Computed values

| Crystal | Space group | Method | Remark | Result | experimental value |
|---|---|---|---|---|---|
| F11Hf2NaV | C2/m | r2SCAN+U | - | magnetic moment 0.00 μB/atom | - |
| yttrium hexaboride | Pm-3m | DFT (r2SCAN) | - | calculated density 3.73 g/cm^3; cohesion energy 6.36 eV atom⁻¹; density of states at the Fermi level 0.11 per eV per atom | density = 3.72 g/cm³ (cubic) |
| BClO3Si | R3 | optB86b-vdW | - | cell volume per atom 17.3 Å³ per atom | - |
| AuLaO2 | R-3m | hybrid DFT (HSE06) | - | formation energy -2.26 eV atom⁻¹ | - |
| SmRu7 | Fm-3m | DFT (PBE) | 4f moments left out | magnetic moment 0.00 μB/atom | - |
| Be2GeNa2Se | Pmm2 | r2SCAN+rVV10 | - | calculated density 3.06 g/cm^3; decomposition energy (negative if stable) 291 meV/atom; cohesion energy 3.14 eV atom⁻¹; density of states at the Fermi level 0.15 per eV per atom | - |
| MnO4TiV | P4122 | r2SCAN+U | - | magnetic moment 0.00 μB/atom | - |
| Ga3V2 | P4/m | DFT (r2SCAN) | - | magnetic moment 0.00 μB/atom | - |
| Co3O7P | R3m | r2SCAN+U | - | cell volume per atom 11.1 Å³ per atom | - |
| Mn2NZr | P4/mmm | r2SCAN+rVV10 | - | cell volume per atom 13.2 Å³ per atom | - |
| Cs2LiMnO4 | Pmn21 | r2SCAN+U | the magnetic order is undecided | magnetic moment 0.25 μB/atom | - |
| Mg2CoMn3O6 | C2/m | r2SCAN+U | - | site magnetic moment (max.) 4.23 Bohr magnetons; J_s 0.00 T; min(E_non-FM) − E_FM -58 meV per magnetic atom | - |
| AuCs5Sn4 | P-1 | hybrid DFT (HSE06) | - | calculated minimum direct band gap 1.52 eV | - |
| Cl7Cs6F5V2 | P4/mmm | r2SCAN+U | - | calculated density 3.86 g/cm^3; decomposition energy (negative if stable) 34 meV/atom | - |
| MgFeGaTe4 | Pm | DFT (r2SCAN) | - | cell volume per atom 32.7 Å³ per atom | - |
| NiH | F-43m | DFT (r2SCAN) | - | magnetic moment 0.00 μB/atom | - |
| F6HgPt | R-3 | an optimally tuned hybrid (PBE-based, with a spin-orbit correction) | - | calculated E_g,dir − E_g,fund (OT hybrid functional) 0.08 eV | - |
| BaPbO2 | Cc | r2SCAN+rVV10 | - | cell volume per atom 19.8 Å³ per atom | - |
| MnO6U2 | Immm | r2SCAN+rVV10 | - | site magnetic moment (max.) 4.29 Bohr magnetons; J_s 0.00 T; min(E_non-FM) − E_FM -3 meV per magnetic atom | - |
| Sr2Ru2O7 | Fd-3m | DFT (r2SCAN) | - | site magnetic moment (max.) 1.39 Bohr magnetons; J_s 0.00 T; magnitude of the spin polarization at the Fermi level 0.0 %; min(E_non-FM) − E_FM -91 meV per magnetic atom | - |
| AuHf | P4/nmm | DFT (PBE) | - | magnetic moment 0.00 μB/atom | - |
| Ba4Fe3O9 | Cm | DFT (r2SCAN) | - | formation energy -2.30 eV atom⁻¹ | - |
| As2K2Pd | Cmcm | DFT (r2SCAN) | - | formation energy -0.63 eV atom⁻¹ | - |
| bismuth oxysulphide | Pnnm | DFT (PBE) | - | calculated density 8.56 g/cm^3; cohesion energy 3.81 eV atom⁻¹ | - |